{"formula": "AgTaMoS4", "sg": "P2/m, #10", "xc": "r2SCAN+rVV10", "net moment [μB/atom]": 0.00}
{"formula": "SrCaO2", "sg": "I-42d", "xc": "r2SCAN", "net moment [μB/atom]": 0.00}
{"formula": "Na4Ge2Se", "sg": "Fd-3m, #227", "xc": "r2SCAN", "net moment [μB/atom]": 0.00}
{"formula": "TiW8Si", "sg": "Cmmm, #65", "xc": "r2SCAN", "net moment [μB/atom]": 0.00}
{"formula": "weberite cadmium pyroantimonate", "xc": "r2SCAN+rVV10", "net moment [μB/atom]": 0.00}
{"formula": "Hf2Zr3TaC3N3", "sg": "P2/m, #10", "xc": "PBEsol", "net moment [μB/atom]": 0.00}
{"formula": "epsilon1-copper germanide", "xc": "HSE06", "net moment [μB/atom]": 0.00}
{"formula": "Hg3GaAsTeF4", "sg": "P3m1, #156", "xc": "r2SCAN+rVV10", "net moment [μB/atom]": 0.00}
{"formula": "BaLa2SnOS", "sg": "P4/nmm, #129", "xc": "r2SCAN+rVV10", "net moment [μB/atom]": 0.00}
{"formula": "K2Ba3Ag18", "sg": "R-3m", "xc": "r2SCAN+rVV10", "net moment [μB/atom]": 0.00}
{"formula": "orthorhombic indium tungstate", "xc": "HSE06", "net moment [μB/atom]": 0.00}
{"formula": "MgTiOsIr", "sg": "F-43m", "xc": "r2SCAN", "net moment [μB/atom]": 0.00}
{"formula": "BiTi6S13Cl", "sg": "R-3, #148", "xc": "HSE06+D3", "net moment [μB/atom]": 0.00}
{"formula": "MgGeV2O8", "sg": "P1, #1", "xc": "HSE06", "net moment [μB/atom]": 0.00}
{"formula": "Ba5Ru2O10", "sg": "P63/mmc, #194", "xc": "r2SCAN", "net moment [μB/atom]": 0.00}
{"formula": "LiCuAl2", "sg": "F-43m, #216", "xc": "PBEsol", "net moment [μB/atom]": 0.00}
{"formula": "Sc2NiGe6", "sg": "Cmmm", "xc": "r2SCAN", "net moment [μB/atom]": 0.00}
{"formula": "Ba4Pd2SnO8", "sg": "Immm, #71", "xc": "HSE06", "net moment [μB/atom]": 0.00}
{"formula": "InBN2", "sg": "I-42d, #122", "xc": "r2SCAN", "net moment [μB/atom]": 0.00}
{"formula": "In13N8", "sg": "R3m, #160", "xc": "r2SCAN+rVV10", "net moment [μB/atom]": 0.00}
{"formula": "ThCo", "sg": "Cmcm, #63", "xc": "r2SCAN", "net moment [μB/atom]": 0.00}
{"formula": "YTi31C31H", "sg": "P4mm, #99", "xc": "r2SCAN", "net moment [μB/atom]": 0.00}
{"formula": "AgCuMgSiTe4", "sg": "I-4, #82", "xc": "r2SCAN+rVV10", "net moment [μB/atom]": 0.00}
{"formula": "YBi7O12", "sg": "P1, #1", "xc": "r2SCAN", "net moment [μB/atom]": 0.00}
{"formula": "NaThIr3Si3", "sg": "P4/nmm, #129", "xc": "r2SCAN+rVV10", "net moment [μB/atom]": 0.00}
{"formula": "CsLi2ScO3", "sg": "Ama2, #40", "xc": "r2SCAN", "net moment [μB/atom]": 0.00}
{"formula": "fayalite (iron orthosilicate)", "xc": "r2SCAN+U", "net moment [μB/atom]": 0.00}
{"formula": "Sr11Sb4Te5", "sg": "Cc, #9", "xc": "r2SCANh", "net moment [μB/atom]": 0.00}
{"formula": "Al3SbTe3", "sg": "R3m, #160", "xc": "r2SCAN+rVV10", "net moment [μB/atom]": 0.00}
{"formula": "PbAl2Se2S2", "sg": "Cccm", "xc": "HSEsol", "net moment [μB/atom]": 0.00}
{"formula": "Ti7Pd11In2", "sg": "P4/mmm", "xc": "r2SCAN", "net moment [μB/atom]": 0.00}
{"formula": "barium zirconate (BaZrO3)", "sg": "I4/mcm, #140", "xc": "r2SCAN", "net moment [μB/atom]": 0.00}